hexagonal LiNa<sub>2</sub>CuSe<sub>2</sub> in P-6m2, hexagonal, biaxially strained by +1% in the (0001) plane | PBEsol | mean atomic volume 19.9 Å³ per atom
monoclinic NbIrSi<sub>2</sub> in P2<sub>1</sub>/m, monoclinic, under 6 GPa pressure | PET-OMAD-S (machine-learned potential) | mean atomic volume 13.8 Å³ per atom
hexagonal VMo<sub>2</sub>N<sub>3</sub> in P-6m2, hexagonal | PBE | mean atomic volume 9.7 Å³ per atom
tetragonal Cd<sub>6</sub>ZnS<sub>7</sub> in I-4m2, tetragonal, biaxially strained by -2% in the (110) plane | PET-OMat-S+D3(BJ) (machine-learned potential) | mean atomic volume 24.0 Å³ per atom